Calculated properties

[PBEsol] tantalum tin platinum telluride (TaSnPt2Te8) (P2/m): volume = 26.8 Å³ per atom